First-principles data

Compound, Space group, Functional, Remark, Top optical phonon [cm-1]
MgZn5S6, "P3m1, No. 156", GGA-PBEsol, without LO-TO splitting, 400
NiB2, "P6_3/mmc, No. 194", PET-MAD-S 1.6 (machine-learned potential), without LO-TO splitting, 681